DFT results

According to LAK on r²SCAN geometries, an In atom (neighbours O at 2.09, 2.12, 2.13, 2.22, 2.41 and 2.56 Å; nearest metal Zn at 3.19 Å; 3.37 Å from the defect) at an O vacancy (charge +2; the missing O was bonded to 1 In, 1 Ga and 2 Zn; nearest metals Zn at 1.6 Å, In at 2.3 Å, Zn at 2.3 Å, Ga at 2.7 Å and In at 3.4 Å) in amorphous InGaZnO4 (cooled at 270 K/ps) (remark: such values missed their lab check, which had only other elements; a learned potential made the glass) has a quadrupole coupling C_Q of ¹¹⁵In of -187 MHz and a field-gradient asymmetry η of 0.76.